Simulation summary

| crystal | system | theory | remark | largest free energy barrier at 25 °C measured from the reactants or any preceding minimum [kJ/mol] | log10 of the Eyring rate constant per bond (s⁻¹) at 25 °C and 1 M preassociated etchant |
|---|---|---|---|---|---|
| aqueous In-P scission with HCl as the etching species (In(OH)2(H2O)-PH2 cluster for InP) | 3 extra explicit H2O, [preassociated etchant] = 1 M, via initial coordination of the entering group to the metal | DLPNO-CCSD(T)/CBS//B3LYP-D4 plus ωB97M-V/SMD solvation | this method missed its lab check; the metal has fewer neighbors than in many solids, so may react far more easily than its film; the metal may hold too few waters; ωB97M-V's barriers on metals are below measured ones | 94.7 | -3.8 |